Computed values

The (100) surface of Cd5S2Se3 [C2] (4.7 Å film) was studied in HSE06, where its electron affinity equals 4.1 eV.